Computed values

DFT (PBEsol) gives Cs2HfTiBr6 [P-3m1] (remark: doubtful: the cell and its end members may not have kept one structure) an energy of mixing from CsTiBr3 and CsHfBr3 in the P63/mmc structure of -11.29 meV/atom.